First-principles data

## ordered Hf₀.₅Zr₀.₅O₂ (space group P1̄, no. 2), Mg on the Zr site (Mg_Zr), ordered phase of the alloy, optimal growth conditions for incorporation, chemical potentials of -4.85 eV (Mg) and -9.04 eV (Zr) relative to their elemental references
r2SCAN with HSE06 band edges results
remark: not checked against measurements
defect formation energy at the valence band maximum (q = 0): 3.29 eV
defect formation energy at the valence band maximum (q = -2): 5.73 eV
defect formation enthalpy with the Fermi energy at midgap: 0.35 eV

## the reaction SiFI3* → SiFI2* + I* on Si-terminated tetragonal MoSi2(112)
harmonic transition-state theory on r2SCAN+rVV10//rev-vdW-DF2 results
remark: the same calculation in rev-vdW-DF2 missed its lab check on barriers
log₁₀(k_−1/s⁻¹), reverse step, per site with θ = 1 for each reacting adsorbate, T = 300 °C: 6.7
log10 γ at 300 °C, γ = reaction probability per gas-surface collision: 0.0

## *MoO₂Br → *MoO₂ + *Br on Mo₃Si(110) (Si-terminated)
r2SCAN+rVV10//rev-vdW-DF2 results
remark: the same calculation in rev-vdW-DF2 missed its lab check
intrinsic activation energy of the surface step, from the adsorbed reactant: 0.87 eV

## an isolated pair of neutral N and Pb atoms, lowest electronic state found, spin-unrestricted
scalar-relativistic r2SCAN results
N_α − N_β at R = 1.1 Å: 1
N_α − N_β at R = 1.2 Å: 1
N_α − N_β at R = 1.3 Å: 1
N_α − N_β at R = 1.4 Å: 1
N_α − N_β at R = 1.5 Å: 1
N_α − N_β at R = 1.6 Å: 1

## non-crystalline Al₂O₃ carrying 7.2 fluorine atoms per nm² of surface, N atom (bonded to 3 Si, and to Al of the surface) of intact adsorbed trisilylamine, at a coverage of 0.90/nm²
HSE06 ΔSCF on r2SCAN+rVV10 geometries results
remark: not checked against measurements; one small patch, and a learned potential made the glass; the surface is metastable, as it has a lower form
ΔBE(N 1s) vs. gas-phase SiH₃(NSi₂H₆) (reference N bonded to 3 Si): 1.47 eV

## Si(100)-(2×1):H (one H on each dimer atom) with 6.8 H per nm² replaced by I, reaction H(surface) + 1/2 I2(g) → I(surface) + 1/2 H2(g), surface area of 1.18 nm² per cell
HSE06//r2SCAN+rVV10 results
remark: r2SCAN+rVV10 missed its lab check on metals
average ΔE of reaction over the coverage range from zero to the present coverage: -0.58 eV

## H₂O₂ + In(OH)₂(SbH₂)(H₂O) reaction yielding H₂O + In(OH)₂(OSbH₂)(H₂O) in water, 1 mol dm⁻³ in pure water, undissociated forms, no explicit solvent
PBE0-D3(BJ)/SMD//B3LYP-D4 results
remark: checked against only a few measurements
reaction free energy at 25 °C: -266.4 kJ/mol

## reaction Co(EtCp)2* → Co(EtCp)* + (EtCp)* on Al/Co-terminated CoAl(110)
harmonic transition-state theory on optB88-vdW//rev-vdW-DF2 results
remark: the same calculation in rev-vdW-DF2 missed its lab check on barriers; DFT didn't follow the whole path
200 °C forward rate constant, log10(k/s⁻¹): 1.8
300 °C forward rate constant, log10(k/s⁻¹): 3.7
400 °C forward rate constant, log10(k/s⁻¹): 5.1
log₁₀(k_−1/s⁻¹), reverse step, per site with θ = 1 for each reacting adsorbate, T = 300 °C: -9.2
log10 γ at 300 °C, γ = reaction probability per gas-surface collision: -1.5

## the reaction IrF* → Ir* + F* on Ir(111)
rev-vdW-DF2 results
remark: this method missed its lab check; the top lies below the separated reactants or products
intrinsic activation energy of the surface step, from the adsorbed reactant: 1.37 eV

## bare (110) face of molybdenum, reaction HfCp(OMe)3 → Hf(OMe)3* + C5H5* (HfCp(OMe)3 = (cyclopentadienyl)trimethoxohafnium), lateral cell area 1.12 nm², under 10 Pa of gas
transition-state theory on r2SCAN+rVV10 results
remark: this method missed its lab check on sticking probabilities; from a constrained structure, not a true saddle; with estimated vibrations
log10 of the pre-exponential factor for the reaction from the adsorbed state in s⁻¹ at 250 °C: 12.4
log10 of the rate constant from the adsorbed state in s⁻¹ at 250 °C: 3.6

## dissociative (e,2e) ionization of gas-phase SnH₃(CF₃) to CF₃⁺ and neutral SnH₃
r2SCAN-D4//ωB97X-D3(BJ) results
remark: not checked against measurements
thermochemical onset at 0 K: 11.71 eV

## beta-silicon nitride, In on the Si site (In_Si), charge state -1, free-carrier scattering neglected, defect concentration 1 × 10²⁰ cm⁻³, directionally averaged
PBEsol (partly with r2SCAN force constants) + T-matrix and Boltzmann transport results
remark: the same calculation in r2SCAN missed its lab check on dopants that give free carriers; the defect's scattering is probably a little low; may not be converged in the phonon mesh; this method makes the pure crystal's conductivity far too high
additional thermal resistivity at room temperature: 13 m K/kW